Q: What does PET-MAD-S 1.6 (machine-learned potential) give for Pb2ZnS2Se (Cm)?
A: The volume per atom is 27.2 Å3/atom.